Computed values

1. C3NH5Br [P-1], sheet, 1 layer: r2SCAN+D3(BJ) electron affinity (EA) 2.93 eV
2. Fe3GaNi4 [I4/mmm, #139]: r²SCAN lattice parameter a 3.626 Å, c 13.89 Å
3. Nb7Ti(100) surface [I4/mmm, #139], 9.2 Å slab: r2SCAN+SOC (remark: doubtful: it includes the strain energy of another functional's geometry) surface energy 2.16 J m⁻²
4. GaSi2Y2(100) surface [Immm, #71], 4.0 Å slab: r2SCAN+D3(BJ) workfunction 3.35 eV
5. Ti4Co3Pd [R-3m]: r²SCAN (remark: doubtful) elastic constant C44 60.91 GPa, Poisson's ratio (Voigt–Reuss–Hill average) 0.321, longitudinal wave speed cL in a polycrystal 5.861 km s⁻¹, polycrystalline transverse sound velocity 3.011 km s⁻¹, θD^el 416.0 K
6. N2SbU2(100) surface [I4/mmm, #139], 5.7 Å slab: PET-OMat-S (machine-learned potential) surface energy 1.28 J m⁻²
7. C2HfSi(010) surface [Pmc21, #26], 6.2 Å slab: PBEsol E_vac − E_VBM 4.17 eV
8. ClMo3S7Zr [P1, #1], far configuration: r²SCAN (remark: doubtful: it includes the strain energy of another functional's geometry) pair interaction energy (negative = attractive) 1.704 eV
9. InNi3 [I4/mmm, #139]: OFR2 average Fermi velocity 1.813 10⁵ m/s
10. Al4LaSc [F-43m, #216], Zr_La defect, doped with 25% zirconium: r²SCAN lattice parameter a 7.789 Å, average bond length at the dopant site (16 nearest neighbors) 3.194 Å, per-atom volume change ΔV/V0 -3.260 %
11. ordered In0.5Al0.5P0.75As0.25(11-20) surface [P3m1, #156], 4.0 Å slab: HSE06 calculated lowest direct bandgap 2.900 eV
12. MgNaSb(100) surface [P4/nmm, #129], 11.5 Å slab: SevenNet-l3i5 (machine-learned potential) surface energy 0.40 J m⁻²